Simulation summary

At the r²SCAN level, a Nb2O3(100) slab (C2/c, No. 15) shows a r2SCAN energy change on adsorption of CH4 without dissociation of -0.22 eV. According to r²SCAN, a CuKSn3(101) slab (I4mm, No. 107) has a r2SCAN energy change on adsorption of CH4 without dissociation of -0.11 eV. According to r²SCAN, an Al2BGdOs2(001) slab (P4/mmm, No. 123) has a r2SCAN energy change on adsorption of CH4 without dissociation of -0.22 eV. At the r²SCAN level, the (010) surface of Cu2CdSnTe3S (Cm) shows a r2SCAN energy change on adsorption of CH4 without dissociation of -0.14 eV.